{"formula": "Nb2MoB6", "sg": "R-3m", "xc": "r2SCAN", "formation energy per atom [eV per atom]": -0.59}
{"formula": "K₂Au₂Zn", "sg": "I4/mmm, No. 139", "xc": "r2SCAN", "formation energy per atom [eV per atom]": -0.17}
{"formula": "MoZn₃Ga₃", "sg": "R3, No. 146", "xc": "r2SCAN", "formation energy per atom [eV per atom]": 0.11}
{"formula": "Hf₄Ta₃Mo₄Os", "sg": "Amm2, No. 38", "xc": "r2SCAN", "formation energy per atom [eV per atom]": -0.23}